DFT results

| compound | symmetry | method | magnetization M [μB/atom] |
|---|---|---|---|
| CsYBeSe3 | Cmcm | r²SCAN+rVV10 | 0.00 |